Computed values

[vdW-DF-cx] Cd1 Mg1 Na2 (space group P6₃/mmc): lowest optical-branch frequency at the BZ center (negative for an imaginary mode) = 58.22 1/cm
[PET-OMat-S+D3(BJ) (machine-learned potential)] Mo3 S5 Se3 W1 (space group Pm), under +2.25% shear between [010] and [001]: lowest optical-branch frequency at the BZ center (negative for an imaginary mode) = 25.18 1/cm
[r2SCAN] InGa2N3 (space group I-4m2), +2% biaxial strain in the (001) plane: lowest optical-branch frequency at the BZ center (negative for an imaginary mode) = 125.9 1/cm
[MACE-MPA-0 (machine-learned potential)] Hg1 Se2 Sn1 (space group R3̄m): lowest optical-branch frequency at the BZ center (negative for an imaginary mode) = 48.65 1/cm
[MACE-MPA-0 (machine-learned potential)] N8 Si3 Zr3 (space group P6̄): lowest optical-branch frequency at the BZ center (negative for an imaginary mode) = -211.7 1/cm
[PET-OMat-S (machine-learned potential)] Al4 As3 P1 (space group Amm2): lowest optical-branch frequency at the BZ center (negative for an imaginary mode) = 71.22 1/cm
[WC] Bi2 Ca1 Mg2 (space group P3̄m1): lowest optical-branch frequency at the BZ center (negative for an imaginary mode) = 60.26 1/cm
[PBE] magnesium silicon arsenide (space group R3̄m), +2% isotropic strain within the (0001) plane: lowest optical-branch frequency at the BZ center (negative for an imaginary mode) = 107.7 1/cm